Q: What does r2SCAN meta-GGA give for Ni₂NbAl(111) (No. 225) (spin polarization neglected)?
A: The work function is 4.58 eV.

Task: estimate the r2SCAN meta-GGA result for AlB2-type ZrB₂(112̄2).
Answer: work function 3.73 eV
When ZrB2 (P6/mmm) is measured, the work function is 3.7 eV (probably effective work function, type uncertain, thermionic emission).

Q: What does r2SCAN meta-GGA give for PdBi(101̄0) (No. 194)?
A: The work function is 4.23 eV.

Task: estimate the r2SCAN meta-GGA result for Fe₈Co₃Au(001) (No. 123).
Answer: work function 4.56 eV

Task: estimate the r2SCAN meta-GGA result for Hf₄N₅(001) (No. 87).
Answer: work function 2.75 eV

Q: What does r2SCAN meta-GGA give for Sc₂Rh₆B(110) (No. 225)?
A: The work function is 4.20 eV.

Q: What does r2SCAN meta-GGA give for the (311) surface of Ni2InO4 (Fd-3m)?
A: The work function is 4.98 eV.

Task: estimate the r2SCAN meta-GGA result for Hf₂Zr₂CuAu(131) (No. 65).
Answer: work function 4.00 eV

Task: estimate the r2SCAN meta-GGA result for epsilon1-Cu₃Ge(101).
Answer: work function 4.56 eV
Measurements on Cu3Ge (Pmmn) find a work function of 4.47 eV (epitaxial film on sapphire, average value, Kelvin probe force microscopy).

Task: estimate the r2SCAN meta-GGA result for MnFe₂CoAl₄(110) (No. 123).
Answer: work function 4.65 eV

Task: estimate the r2SCAN+rVV10 result for the (10-11) surface of Ba4PdAs2 (R-3m).
Answer: work function 2.31 eV

Q: What does r2SCAN meta-GGA give for the (11-24) surface of ScBC (P63/mmc)?
A: The work function is 3.15 eV.